At the mTASK level, ordered In0.25Al0.75Sb in No. 25 shows a computed band gap of 1.80 eV.

At the MACE-MPA-0 (machine-learned potential) level, HfSn3Zr4N2 in No. 69 shows a lowest optical phonon at the zone centre (negative if imaginary) of -79.78 cm⁻¹.

According to MACE-MPA-0 (machine-learned potential), Ta2VSiC4 in P3m1 has an elastic constant C44 of 41.33 GPa, a Poisson's ratio (Hill average) of 0.371, a longitudinal speed of sound in a polycrystal of 5.703 km/s, a transverse speed of sound in a polycrystal of 2.579 km/s and an elastic Debye temperature of 372.8 K.

At the LDA level, Zr3MoCu2 in No. 123 (remark: doubtful: it includes the strain energy of another functional's geometry) shows a formation energy of -0.08 eV per atom.

At the PET-OMAD-S (machine-learned potential) level, NaSrTeI in R3m (remark: without LO-TO splitting) shows a highest zone-center phonon of 149 cm⁻¹.

At the HISS level, inverse Heusler Mn2RuSn (-0.5% biaxial strain in the (111) plane) shows a magnetic moment of 2.08 μB per atom.

According to SCAN+rVV10, 1T-TiTe2 in P-3m1 (+1.5% uniaxial strain along [1-100]) has a density of states within about 0.2 eV of the Fermi level of 0.435 states/eV per atom, a mean Fermi velocity of 3.993 10⁵ m/s, an energy relative to the unstrained cell of 0.932 meV/atom and a uniaxial stress, positive in tension of 1.047 GPa.

At the r2SCAN level, Ag3SO4F in No. 215 shows a volume of 13.8 Å³ per atom.

According to PBEsol, MnPd5P in No. 123 (on the lattice of MnNi5P) has a lowest optical phonon at the zone centre (negative if imaginary) of 146.4 cm⁻¹.

At the PBEsol level, Ge3CO8 in C2 shows a formation energy of -1.46 eV per atom.

At the r2SCAN level, ordered Ga0.375Al0.625P in No. 160 shows a lattice constant a of 3.868 Å, a lattice constant c of 75.78 Å, a density of 3.003 g/cm³ and a mean distance to the nearest neighbour of 2.367 Å.

At the rMS-RPBEl level, Co2In2Ge in No. 164 shows a volume of 15.9 Å³ per atom.

According to PBEsol, ScInNb2S8 in No. 3 has a formation energy of -0.95 eV per atom.

At the HSE06 level, ZrSeTe in No. 12 (+0.8% uniaxial strain along [100]) (remark: doubtful) shows a computed band gap of 0.23 eV.

According to vdW-DF3-opt2, β-MoB in Cmcm (+3.6% biaxial strain in the (100) plane) (remark: without LO-TO splitting) has a highest zone-center phonon of 600 cm⁻¹.

According to LDA, MgHgBe2Te4 in P3m1 (remark: doubtful: it includes the strain energy of another functional's geometry) has a formation energy of -0.33 eV per atom.

According to PET-OMat-S (machine-learned potential), TiCuSi2 in No. 129 (remark: without LO-TO splitting) has a highest zone-center phonon of 362 cm⁻¹.

According to r2SCAN, CrB-type nickel monoboride has a lattice constant a of 2.920 Å, a lattice constant b of 7.307 Å, a lattice constant c of 2.962 Å, a density of 7.306 g/cm³, a mean distance to the nearest neighbour of 1.934 Å and a shortest distance from Ni to its first shell of neighbours of 2.085 Å. When NiB (Cmcm) is measured, a = 2.93 Å (oC8, on the paper's own axes) and the density is 7.13 g/cm³ (CrB type).

At the r2SCAN level, Ra2YMoO6 in No. 225 (+0.75% biaxial strain in the (001) plane) shows a density of states within about 0.2 eV of the Fermi level of 0.401 states/eV per atom, an energy relative to the unstrained cell of 1.655 meV/atom and a mean in-plane stress, positive in tension of 2.244 GPa.

At the optPBE-vdW level, BiSb3S4Te2 in No. 8 shows a computed band gap of 0.70 eV.

At the r2SCAN level, MgHgGe2As4 in No. 82 (+1.2% uniaxial strain along [001]) (remark: without LO-TO splitting) shows a highest zone-center phonon of 295 cm⁻¹.

According to MACE-MPA-0 (machine-learned potential), ZnRh2NiC in No. 123 (remark: without LO-TO splitting) has a highest zone-center phonon of 515 cm⁻¹.

At the TM level, In2Al2AsSb3 in Pmm2 (remark: doubtful) shows an electron effective mass of 0.14 electron masses.

According to r2SCAN, Ti2CuPd5 in I4/mmm (-3.6% biaxial strain in the (001) plane) has a lattice constant a of 5.348 Å, a lattice constant c of 7.844 Å, a density of 10.24 g/cm³, a mean distance to the nearest neighbour of 2.674 Å, a shortest distance from Pd to its first shell of neighbours of 2.674 Å and a longest distance from Pd to its first shell of neighbours of 2.724 Å.